DFT results

Crystal & Space group & System & Functional & Result & experiment \\
\hline
β-lead monoxide & Pbcm & - & DFT-HSE06 & calculated maximum gap around the Fermi energy 2.954 eV; calculated highest occupied to lowest unoccupied eigenvalue gap 2.954 eV & band gap 2.7 eV (β-PbO massicot, orthorhombic) \\
Ir1 Si1 Ta1 & Pnma & Ag substitutional on Ir (Ag$_{\mathrm{Ir}}$), 12.5% Ag doping & mBEEF & density of states N(E) averaged over approximately E$_{F}$ ± 0.4 eV 0.357 states/eV per atom & - \\